Calculated properties

| formula | system | functional | remark | result |
|---|---|---|---|---|
| the reaction CH3N(CH2)CH2* → CH3N(CH)CH2* + H* on Pt(111) | - | r2SCAN+rVV10//rev-vdW-DF2 | not checked against measurements | reaction energy (each species adsorbed separately) -0.10 eV |
| SiH2Br2(ads) → SiHBr2(ads) + H(ads) on the W(110) surface | - | optB88-vdW//rev-vdW-DF2 | not checked against measurements | reaction energy (each species adsorbed separately) -0.35 eV |
| LaF3(0001) surface | ligand transfer F* + Ga(CH3)3 → CH3* + GaF(CH3)2, which hands CH3 to a top La atom (originally bonded to 9 F), 1.33 nm² cell | HSE06-D3(BJ)//r2SCAN+rVV10 | not checked against measurements; the ligand ends on another atom | reaction energy (from the separated reactants to the separated products) 1.60 eV; desorption energy of the gaseous product 1.05 eV |
| *C2H5 → *CH3CH + *H on Ni2Al3(10-11) (Al-terminated) | - | rev-vdW-DF2 | not checked against measurements | reaction energy (each species adsorbed separately) 0.01 eV |
| CaF2(111) surface | ligand transfer F* + HBr → Br* + HF, which hands Br to a top Ca atom (originally bonded to 7 F), 1.52 nm² cell | r2SCAN+rVV10 | not checked against measurements | reaction energy (from the separated reactants to the separated products) -0.27 eV; reaction energy (from the separated reactants to the adsorbed products, before desorption) -0.69 eV; desorption energy of the gaseous product 0.42 eV |
| BPSG with an atomic ratio B:P:Si = 3:2:14 (modeled as Si28B6P4O75) | reaction Si-O + HCl → Si-Cl + H-O of one molecule with one Si-O bond, lowest found in a search over such bonds | r2SCAN+rVV10 | this method missed its lab check on reaction energies; the glass is a bond-switching model | reaction energy (from the free gas and the empty glass, negative if favourable) -0.30 eV |
| reaction Ru(dmbd)(CO)3* → Ru(dmbd)(CO)2* + CO* on Al/Ru-terminated RuAl(110) | dmbd: 2,3-dimethylbutadiene | RPBE//rev-vdW-DF2 | this method puts whole depositions too far uphill | reaction energy (each species adsorbed separately) -1.65 eV |
| elementary step cyclo[CH(SiH)CHCHCHCH]_ads → Cp_ads + SiH_ads at the silicon-terminated Mo5Si3(110) surface | - | optB88-vdW//rev-vdW-DF2 | not checked against measurements | reaction energy (each species adsorbed separately) 0.30 eV |
| reaction Ni(CH3NC(CH3)NCH2)(Me-amd)* → Ni(Me-amd)* + CH3NC(CH3)NCH2* on Al-terminated NiAl(100) | Me-amd: N,N'-dimethylacetamidinate | rev-vdW-DF2 | this method puts whole depositions too far uphill | reaction energy (each species adsorbed separately) -0.57 eV |
| hydroxylated β-Ga2O3(010) surface (5.8 terminal OH nm⁻², 5.8 bridging OH nm⁻²) | reaction O-H* + Hf(NMe2)4 → O-Hf(NMe2)3* + HNMe2 (first ligand exchange), 1.37 nm² cell | r2SCAN+rVV10 | not checked against measurements; a surface atom is also pulled from its site; other bonds change too | reaction energy (from the separated reactants to the separated products) -1.67 eV; desorption energy of the gaseous product 0.96 eV |
| the reaction (MeCp)* + O* → cyclo[C(CH2)CHCHCHCH]* + OH* on Ir(100) | - | rev-vdW-DF2 | not checked against measurements | reaction energy (each species adsorbed separately) -0.47 eV |
| the reaction CHCHCCCH* → C2H2* + CHCC* on Co/Si-terminated CoSi2(110) | - | rev-vdW-DF2 | not checked against measurements; the surface itself rearranges | reaction energy (each species adsorbed separately) 0.16 eV |
| the reaction Hf(N(CH3)2)4(NH2)* + H* → Hf(N(CH3)2)3(NH2)* + HN(CH3)2* on Hf/N-terminated HfN(100) | - | rev-vdW-DF2 | this method puts whole depositions too far uphill | reaction energy (each species adsorbed separately) 0.04 eV |
| SiBrI3* → SiBrI2* + I* step on ZrSi2(021) with Si termination and axes c < a < b | - | optB88-vdW//rev-vdW-DF2 | not checked against measurements; an adsorbed state has a lower form, perhaps behind a barrier | reaction energy (each species adsorbed separately) -1.70 eV |
| Ru(0001) surface step N2O(a) → NO(a) + N(a) (1.9 MeCp/nm² preadsorbed) | 1.59 nm² cell | optB88-vdW//rev-vdW-DF2 | not checked against measurements | reaction energy (each species adsorbed separately) -2.17 eV |
| fluorinated α-Al2O3(1-102), with 8.2 terminal F and 8.2 bridging F per nm² | etch step *AlF3 + *O + HF(g) + HF(g) → *AlF3-F + *O-H + HF(g), where F is shared with Al (HF splitting its H-F bond over AlF3 and O, with a second HF as the proton's relay), 1.22 nm² cell | ωB97M-V//r2SCAN+rVV10 | not checked against measurements; the surface is metastable, as it has a lower form | reaction energy (from the separated reactants to the separated products) -1.43 eV |
| SiH3Cl* → SiH3* + Cl* on a CoSi(100) slab (Co/Si-terminated) with a preadsorbed Cl coverage of 8.5 nm⁻² | 1.17 nm² cell | RPBE//rev-vdW-DF2 | not checked against measurements; the surface itself rearranges; an adsorbed state may be short-lived; the layer rearranges into a higher form than its reference, and a lower one may exist | reaction energy (each species adsorbed separately) 2.58 eV |
| reaction Zr(Cp)* → Zr(cyclo[CCHCHCHCH])* + H* on Al-terminated D023-ZrAl3(110) | - | r2SCAN+rVV10//rev-vdW-DF2 | this method puts whole depositions too far uphill | reaction energy (each species adsorbed separately) 0.59 eV |
| elementary step SiH3Cl* → SiH2Cl* + H* on the Si termination of NbSi2(10-12) at 5.2 nm⁻² I precoverage | 1.53 nm² cell | r2SCAN+rVV10//rev-vdW-DF2 | not checked against measurements | reaction energy (each species adsorbed separately) -0.47 eV |
| I abstraction from adsorbed SiIOC(CH3)(CHC(CH3)(O)) to give adsorbed SiOC(CH3)(CHC(CH3)(O)) and adsorbed I on the Ni/Si-terminated NiSi(010) surface (axes b < a < c) | - | r2SCAN+rVV10//rev-vdW-DF2 | not checked against measurements | reaction energy (each species adsorbed separately) 0.08 eV |
| bare Rh(111) facet | reaction Cl* + AlMe2* → AlMe2Cl (ligand's removal by a reducing agent's fragment; following AlMe2Cl → AlMe2* + Cl*; the grafted Al is bonded to three Rh of the surface), 0.99 nm² cell | r2SCAN+rVV10 | not checked against measurements; r2SCAN+rVV10's magnetism here may be an artefact | reaction energy (to the separated products) 2.58 eV; reaction energy (to the adsorbed products, before desorption) 0.12 eV; desorption energy of the gaseous product 2.46 eV |
| Si0.5Ge0.5(100)-(2×1), with one F on each dimer atom | etch step H(g) → H (on its neighbour Si), with the surface's Ge-Si parted (the first reaction of H• near the Ge-Si dimer bond of (*Si)2(*SiF)GeF), near the site: one Si atom starts bonded to F at 1.59, Ge at 2.38, Ge at 2.39, Ge at 2.46 Å, 1.22 nm² cell | r2SCAN+rVV10 | not checked against measurements; its electronic state is in doubt; one random arrangement of the alloy | reaction energy (from the separated reactants to the product) -1.33 eV |
| amorphous Nb2O5 network | reaction Nb-O + HF → Nb-F + H-O of one molecule with one Nb-O bond, at one 2 Å bond picked as typical, with the attacked Nb bonded to 6 O, and the leaving O to 2 Nb at an angle of 163° to the bond | r2SCAN on r2SCAN+rVV10 geometries | the same calculation in r2SCAN+rVV10 missed its lab check on reaction energies; a learned potential made the glass; other bonds change too; the search is unsure in glasses with a metal; the attacked bond doesn't fully break | reaction energy (from the free gas and the empty glass, negative if favourable) -0.67 eV |
| C2H4* → CH2CH* + H* step on a θ-CuAl2(101) slab with mixed Al/Cu termination | - | r2SCAN+rVV10//rev-vdW-DF2 | not checked against measurements | reaction energy (each species adsorbed separately) -0.29 eV |
| amorphous Al2SiO5 network | reaction Si-O + HCl → Si-Cl + H-O of one molecule with one Si-O bond, at one 1.63 Å bond picked as typical, with the attacked Si bonded to 4 O, and the leaving O to 2 Si at an angle of 137° to the bond | r2SCAN+rVV10 | this method missed its lab check on reaction energies; a learned potential made the glass; other bonds change too; the search is unsure in glasses with a metal; includes a lasting rearrangement of the glass | reaction energy (from the free gas and the empty glass, negative if favourable) 1.30 eV |
| clean AlN(10-10) | etch step CF3I(g) → CF2 (on 1 Al) + F (on 1 Al) + I (on 1 Al), where the CF2 is held only through its F, with no bond from its C to the surface (CF3I breaking its C-I bond), 0.93 nm² cell | rev-vdW-DF2//r2SCAN+rVV10 | not checked against measurements; a far lower form of the product probably exists | reaction energy (from the separated reactants to the product) -0.72 eV |
| hydrogen transfer to the surface (SiH4* → SiH3* + H*) on tetragonal WSi2(112) with Si termination and an initial Si adatom density of 7.2 nm⁻² | 1.24 nm² cell | optB88-vdW//rev-vdW-DF2 | not checked against measurements; the surface itself rearranges; an adsorbed state may be short-lived | reaction energy (each species adsorbed separately) -0.73 eV |
| formation of Mo(NH3)I* and I* from Mo(NH3)I2* on the Mo/N-terminated β-Mo2N(001) slab | - | r2SCAN+rVV10//rev-vdW-DF2 | this method puts whole depositions too far uphill | reaction energy (each species adsorbed separately) -0.22 eV |
| reaction EtCpH* → (EtCp)* + H* on Si-terminated NiSi2(111) precovered with 13.0 Si per nm² | 1.15 nm² cell, EtCpH: 1-ethylcyclopentadiene | rev-vdW-DF2 | not checked against measurements; the surface itself rearranges; the layer rearranges into a higher form than its reference, and a lower one may exist | reaction energy (each species adsorbed separately) 0.29 eV |
| the reaction HfCpCl3* → HfCpCl2* + Cl* on Si-terminated HfSi(210) (axes b < c < a) | - | RPBE//rev-vdW-DF2 | this method puts whole depositions too far uphill | reaction energy (each species adsorbed separately) -0.62 eV |
| bond cleavage in adsorbed MoOBr2 yielding MoBr2* + O* on the Mo/Si termination of tetragonal MoSi2(110) | - | RPBE//rev-vdW-DF2 | this method puts whole depositions too far uphill | reaction energy (each species adsorbed separately) 0.18 eV |
| bilayer-stepped 4H-SiC(0001), otherwise H-saturated | reaction SiH3* + H* → SiH2* + H2(g) (elimination from an adsorbed fragment; the group's H leaves with the other site's H) at an atom of a step's edge and a top atom bonded to it (C-SiH3 and Si-H), 2.62 nm² cell | r2SCAN+rVV10 | not checked against measurements | reaction energy (to the separated products) 1.85 eV; reaction energy (to the adsorbed products, before desorption) 1.83 eV; desorption energy of the gaseous product 0.03 eV |